Computed values

pentlandite Co8FeS8, neutral missing Co atom, supercell of 34 atoms | PBEsol | mean outward displacement of first-shell atoms from the defect site: -0.019 Å | max. displacement of host atoms: 0.113 Å
CaLa5Au6 (C2/m) | HSE06 | electronic density of states near the Fermi level (within about 0.4 eV): 0.623 states/eV per atom
Co4GeNi3RuSi3 (Pm, No. 6) | PET-OMat-S (machine-learned potential) | average volume per atom: 11 A^3/atom
SeTe2 (P63mc, No. 186), nanosheet, N = 2 layers | LDA | reciprocal of the direction-averaged inverse hole effective mass: 1.976 m_0
MgMnP(100) slab (P4/nmm, No. 129), film thickness 3.7 Å | PBEsol | magnetic moment per atom: 0.7 μB per atom
NiRu4(010) slab (Immm, No. 71), film thickness 3.7 Å | r2SCAN | electronic density of states near the Fermi level (within about 0.2 eV): 1.671 states/eV per atom
WMoS3Se, neutral S vacancy (site 3 of 3) in a sheet, 36-atom cell | r2SCAN (remark: doubtful) | IP: 5.9 eV
Fe4Mn3 (R3, No. 146), Cu substitutional on Fe (site 2 of 2), sublattice concentration 1/20 | HSE06 (remark: doubtful: it includes the strain energy of another functional's geometry) | ΔE_sub: -11.5 eV
GaMgRu (Amm2, No. 38) | r2SCAN | length of lattice vector a: 4.188 Å | lattice parameter b: 3.223 Å | c-axis lattice parameter: 13.13 Å | ρ: 7.311 g/cm³ | mean nearest-neighbour (NN) spacing: 2.627 Å | shortest interatomic distance: 2.596 Å
Ca2Ag3AlSn4 (P-4m2), neutral Ag interstitial, 30-atom cell | LDA | electronic density of states near the Fermi level (within about 0.4 eV): 0.239 states/eV per atom
F6K2LiRh (Fm-3m, No. 225) | r2SCAN | average electron effective mass: 3.02 m_0
Ba3Ga2(110) slab (C2/c, No. 15), film thickness 18.4 Å | r2SCAN | E_vac − EF: 2.2 eV
AgGaP2Se6 (P-31c, No. 163), Sn substitutional on Ga, sublattice concentration 1/4 | SevenNet-l3i5+D3(BJ) (machine-learned potential) | ΔE_sub: 0.3 eV
ordered Sn0.25Ge0.75Se0.25Te0.75 (Cm, No. 8), Bi substitutional on Ge (site 3 of 3), sublattice concentration 1/18 | r2SCAN | length of lattice vector a: 14.30 Å | lattice parameter b: 4.204 Å | c-axis lattice parameter: 7.879 Å | ⟨dNN⟩ (dopant site, 6-fold coordination): 3.150 Å | volume change per atom: 1.035 %
Ga3Ni4Sc4Si (P2/m, No. 10) | PET-OMat-S (machine-learned potential) | formation energy: -0.6 eV per atom
AgPdSn4 (P4/mmm, No. 123) | r2SCAN | average volume per atom: 24 A^3/atom
ClCsF2(010) slab (Pnnm, No. 58), film thickness 7.6 Å | HSE06 | IP: 8.0 eV
LaCuAg3Si2 (Pm) | r2SCAN | average volume per atom: 18 A^3/atom
CuN2P (I-42d, No. 122), Rh substitutional on P, with 10% rhodium | DSH (remark: doubtful) | theoretical maximum bandgap in the neighbourhood of the Fermi energy: 1.919 eV
ordered CuAl0.5In0.5O2 (P2/m, No. 10) | r²SCANh | theoretical E_gap: 2.2 eV
KNa2Sb, slab model of the (110) surface, thickness of about 8 Å, with substitution of the outermost Na by Ag | LDA | E_vac − EF: 3.8 eV
AlHf2Ni2Sb(010) slab (I-42d, No. 122), film thickness 10.5 Å | EV93 | E_vac − EF: 3.5 eV
Ca6Cl6OS2 (P-31m, No. 162) | PBEsol+D3 | compression modulus: 35 GPa
La2O2SSe (Cmc21, No. 36) | vdW-DF2 (remark: doubtful: it includes the strain energy of another functional's geometry) | energy of mixing ΔE_mix (reference states: LaSO and LaSeO, both in space group Cmce): 5.516 meV per atom
ordered SnS1.5Te0.5 (Pmc21, No. 26), nanosheet, thickness 1 layer | r²SCAN+D3(BJ) | theoretical E_gap: 0.2 eV
PtCuAl (P-3m1) | MACE-MPA-0 (machine-learned potential) (remark: without LO-TO splitting) | highest optical phonon frequency at Γ: 274 cm^-1
Ni7W6 (R-3m, No. 166) | r2SCAN | length of lattice vector a: 4.720 Å | c-axis lattice parameter: 25.64 Å | ρ: 15.24 g/cm³ | mean nearest-neighbour (NN) spacing: 2.466 Å | shortest interatomic distance: 2.347 Å
manganese disilicide(001) slab (I4/mmm, No. 139), film thickness 3.7 Å | PBEsol | magnetic moment per atom: 1.0 μB per atom
HfSi2Ti2 (P4/mbm, No. 127), neutral missing Ti atom, supercell size: 30 atoms, reference: pure elements | PET-OMat-S (machine-learned potential) | E_form: 3.5 eV
Ag2AlY(110) slab (Fm-3m, No. 225), film thickness 7.1 Å | HISS | E_vac − EF: 3.8 eV
S2Se4Sn2Zr (C2/m, No. 12) | r²SCAN+rVV10 (remark: doubtful: it includes the strain energy of another functional's geometry) | formation energy: -0.8 eV per atom
ZrNi4Ag (F-43m), Cu substituting for Ag, 1 in 4 | HSE06 | ΔE_sub: -0.2 eV